Simulation summary

1. a-SiO₂ (4.1 OH/nm²), reaction O-H* + MoO2Br2 → O-MoO2Br* + HBr at a full inhibitor layer of (dimethylamino)trimethylsilane (bound by SiMe3(NMe2) + H* → SiC3H9* + C2H7N; 2.8 per nm²), A = 1.45 nm², P = 10 Pa: transition-state theory on r2SCAN+rVV10 (remark: not checked against measurements; one patch of a glass that a learned potential made; the slab has a lower form; with estimated vibrations) base-10 logarithm of the per-site net rate in s⁻¹ at 250 °C, assuming no competing reactions -9.1, base-10 logarithm of the per-site net rate in s⁻¹ at 400 °C, assuming no competing reactions -7.4, base-10 logarithm of the per-site net rate in s⁻¹ at 550 °C, assuming no competing reactions -6.2